Simulation summary

1. ordered Si₀.₇₅Ge₀.₂₅S in #8: LDA (remark: doubtful: it includes the strain energy of another functional's geometry) energy of mixing from SiS and GeS in the Cmc21 structure 1.359 meV/atom